Calculated properties

We ran r²SCAN+SOC on CB electrons in SrMgGe (strontium magnesium germanide) in Pnma (remark: The undoped crystal's own electrons and holes change the coefficient by 10 μV/K or more up to 10¹⁹ per cm³ at 600 K and up to 10²⁰ at 900 K, and the second set's often at heavier doping and lower temperature too. Those values hang on the gap, and on giving electrons and holes the same relaxation time. r2SCAN usually makes a gap too narrow. HSE06 gives these bands a gap of 0.35 eV) and found that its thermoelectric power (TEP) at 900 K with doping of 1e+18 per cubic centimetre is -65 μV/K, its thermoelectric power (TEP) at 900 K with doping of 1e+19 per cubic centimetre is -136 μV/K, its thermoelectric power (TEP) at 900 K with doping of 1e+20 per cubic centimetre is -276 μV/K and its thermoelectric power (TEP) at 900 K with doping of 1e+21 per cubic centimetre is -147 μV/K.
When hole carriers in In1 Li1 O7 P2 in P2_1 is calculated with r²SCAN+SOC (remark: The holes are so heavy that they may hop rather than move in bands, which the calculation assumes), the thermoelectric power (TEP) at 900 K with doping of 1e+18 per cubic centimetre is 848 μV/K, the thermoelectric power (TEP) at 900 K with doping of 1e+19 per cubic centimetre is 649 μV/K, the thermoelectric power (TEP) at 900 K with doping of 1e+20 per cubic centimetre is 451 μV/K and the thermoelectric power (TEP) at 900 K with doping of 1e+21 per cubic centimetre is 253 μV/K.
When hole carriers in β′-MoO3 is calculated with HSE06+SOC, the thermoelectric power (TEP) at 900 K with doping of 1e+18 per cubic centimetre is 812 μV/K, the thermoelectric power (TEP) at 900 K with doping of 1e+19 per cubic centimetre is 613 μV/K, the thermoelectric power (TEP) at 900 K with doping of 1e+20 per cubic centimetre is 415 μV/K and the thermoelectric power (TEP) at 900 K with doping of 1e+21 per cubic centimetre is 218 μV/K.
We ran HSE06+SOC on CB electrons in Al2 O7 Si2 in C2/m and found that its thermoelectric power (TEP) at 900 K with doping of 1e+18 per cubic centimetre is -526 μV/K, its thermoelectric power (TEP) at 900 K with doping of 1e+19 per cubic centimetre is -329 μV/K and its thermoelectric power (TEP) at 900 K with doping of 1e+20 per cubic centimetre is -149 μV/K.
We ran HSE06+SOC on hole carriers in Al4 C1 O4 in Cmc2_1 (remark: The holes are so heavy that they may hop rather than move in bands, which the calculation assumes) and found that its thermoelectric power (TEP) at 900 K with doping of 1e+18 per cubic centimetre is 880 μV/K, its thermoelectric power (TEP) at 900 K with doping of 1e+19 per cubic centimetre is 682 μV/K, its thermoelectric power (TEP) at 900 K with doping of 1e+20 per cubic centimetre is 483 μV/K and its thermoelectric power (TEP) at 900 K with doping of 1e+21 per cubic centimetre is 284 μV/K.
We ran r²SCAN+SOC on hole carriers in F2 Mo1 O2 in Cmcm and found that its thermoelectric power (TEP) at 900 K with doping of 1e+18 per cubic centimetre is 761 μV/K, its thermoelectric power (TEP) at 900 K with doping of 1e+19 per cubic centimetre is 563 μV/K, its thermoelectric power (TEP) at 900 K with doping of 1e+20 per cubic centimetre is 364 μV/K and its thermoelectric power (TEP) at 900 K with doping of 1e+21 per cubic centimetre is 167 μV/K.
When hole carriers in S2 Sc2 Se1 in Immm is calculated with r²SCAN+SOC, the thermoelectric power (TEP) at 900 K with doping of 1e+18 per cubic centimetre is 694 μV/K, the thermoelectric power (TEP) at 900 K with doping of 1e+19 per cubic centimetre is 497 μV/K, the thermoelectric power (TEP) at 900 K with doping of 1e+20 per cubic centimetre is 307 μV/K and the thermoelectric power (TEP) at 900 K with doping of 1e+21 per cubic centimetre is 145 μV/K.
We ran r²SCAN+SOC on hole carriers in Cd5 Se1 Te4 in P3m1 (remark: The undoped crystal's own electrons and holes change the coefficient by 10 μV/K or more up to 10¹⁹ per cm³ at 900 K, and the second set's often at heavier doping and lower temperature too. Those values hang on the gap, and on giving electrons and holes the same relaxation time. r2SCAN usually makes a gap too narrow. HSE06 gives these bands a gap of 0.89 eV) and found that its thermoelectric power (TEP) at 900 K with doping of 1e+18 per cubic centimetre is 112 μV/K, its thermoelectric power (TEP) at 900 K with doping of 1e+19 per cubic centimetre is 356 μV/K, its thermoelectric power (TEP) at 900 K with doping of 1e+20 per cubic centimetre is 206 μV/K and its thermoelectric power (TEP) at 900 K with doping of 1e+21 per cubic centimetre is 87 μV/K.
When hole carriers in P1 S4 Sc1 in P-1 is calculated with r²SCAN+SOC, the thermoelectric power (TEP) at 900 K with doping of 1e+18 per cubic centimetre is 757 μV/K, the thermoelectric power (TEP) at 900 K with doping of 1e+19 per cubic centimetre is 559 μV/K, the thermoelectric power (TEP) at 900 K with doping of 1e+20 per cubic centimetre is 362 μV/K and the thermoelectric power (TEP) at 900 K with doping of 1e+21 per cubic centimetre is 175 μV/K.
When CB electrons in Ba5 S1 Se4 in Immm is calculated with HSE06+SOC, the thermoelectric power (TEP) at 900 K with doping of 1e+18 per cubic centimetre is -638 μV/K, the thermoelectric power (TEP) at 900 K with doping of 1e+19 per cubic centimetre is -441 μV/K, the thermoelectric power (TEP) at 900 K with doping of 1e+20 per cubic centimetre is -248 μV/K and the thermoelectric power (TEP) at 900 K with doping of 1e+21 per cubic centimetre is -89 μV/K.
We ran HSE06+SOC on hole carriers in Ag3 F1 S1 in R3 and found that its thermoelectric power (TEP) at 900 K with doping of 1e+18 per cubic centimetre is 778 μV/K, its thermoelectric power (TEP) at 900 K with doping of 1e+19 per cubic centimetre is 582 μV/K, its thermoelectric power (TEP) at 900 K with doping of 1e+20 per cubic centimetre is 384 μV/K and its thermoelectric power (TEP) at 900 K with doping of 1e+21 per cubic centimetre is 193 μV/K.
We ran HSE06+SOC on hole carriers in Sn2S3 (tin sulfide) in P2_1/m and found that its thermoelectric power (TEP) at 900 K with doping of 1e+18 per cubic centimetre is 466 μV/K, its thermoelectric power (TEP) at 900 K with doping of 1e+19 per cubic centimetre is 432 μV/K, its thermoelectric power (TEP) at 900 K with doping of 1e+20 per cubic centimetre is 249 μV/K and its thermoelectric power (TEP) at 900 K with doping of 1e+21 per cubic centimetre is 118 μV/K.